YAgSe2 (space group P-3m1) / DD-r2SCANH with spin-orbit coupling / DD-r²SCANH E_g(min. direct) − E_g(fundamental) 0.48 eV
FeSnF5 (space group P21) / DFT (PBE) / E_f -2.22 eV/atom
RbTe (space group Pmma) / r2SCAN+rVV10 / calculated band gap E_g 0.99 eV
Ba2Bi2O2S3 (space group C2/m) / r2SCAN+rVV10 / V/N 24.4 Å3/atom